Crystal; Space group; Case; Functional; Result
Ag-Co-Bi compound Ag2CoBi; Fm-3m, #225; -; PBE; cell volume per atom 19.4 Å³/atom
ZrSnS4 (zirconium tin sulfide); -; two-dimensional (2D) nanosheet; PBEsol; "unit cell dimension a 3.630 Å; unit cell dimension b 6.377 Å; mean NN distance 2.547 Å; separation of the outermost nuclei along the surface normal 2.931 Å; shortest bond length from Zr to its first coordination sphere 2.545 Å; longest Zr–neighbour distance in the first coordination sphere 2.607 Å"